Mg4IrRhSn2 [P-6m2], Co substituting for Rh, 1 in 4 by OFR2 (remark: doubtful: it includes the strain energy of another functional's geometry) => ΔE_sub 1.35 eV
tetragonal Y₅Sc₃ [P4mm, #99], neutral interstitial scandium, 32-atom cell by AM05 => density of electronic states g(E) within roughly 0.4 eV on either side of the Fermi level 1.708 states/eV per atom
Mg3Ir2Cu [C2/m], Au substituting for Ir, 1 in 8 by r2SCAN meta-GGA => density of electronic states g(E) within roughly 0.4 eV on either side of the Fermi level 0.270 states/eV per atom
tetragonal RbKMg₂Bi₂ [P4mm, #99] by LC-ωPBE => calculated largest energy gap near the Fermi level 4.697 eV, calculated electronic gap between occupied and empty levels 4.697 eV